## V_O in low-density a-InGaZnO4 (5.24 g/cm³), 168-atom sample no. 6
r2SCAN + transition-state theory results
remark: a learned potential made the glass; not checked against measurements; corrected for the glass's own relaxation
activation energy of the defect's diffusivity (charge +2, 100 to 400 °C): 1.61 eV
log10 of the diffusivity's Arrhenius prefactor in cm²/s (charge +2, 100 to 400 °C): -1.4

## a-In-Ga-Zn-O (In:Ga:Zn = 5:1:6) containing an H_i defect, 162-atom sample no. 6
HSE06 + transition-state theory with r2SCAN prefactors results
remark: a learned potential made the glass; the activation energy is too high, to judge by measurements
activation energy of the defect's diffusivity (charge +1, 100 to 400 °C): 1.08 eV
log10 of the diffusivity's Arrhenius prefactor in cm²/s (charge +1, 100 to 400 °C): -1.1